1. Ba2 Cd1 Sb2 in Cmc21, no. 36: r2SCAN+rVV10 decomposition energy for release of solid Sb 1.33 eV per Sb atom
2. YPtSb in F-43m: r2SCAN meta-GGA decomposition energy for release of solid Sb 1.37 eV per Sb atom, mass of antimony liberated in step 1 relative to initial sample mass 30.0 %